Computed values

neutral Ni atom interacting with a neutral Tc atom in vacuum, lowest electronic state found, spin-unrestricted by scalar-relativistic CCSD(T) (remark: less sure, as one determinant describes the pair poorly; unlike r2SCAN's) -> 2M_S at R = 1 Å 1, 2M_S at R = 1.3 Å 1
neutral Br atom interacting with a neutral Au atom in vacuum, lowest electronic state found, spin-unrestricted by scalar-relativistic Hartree-Fock (remark: unlike r2SCAN's) -> 2M_S at R = 0.35 Å 2, 2M_S at R = 0.6 Å 2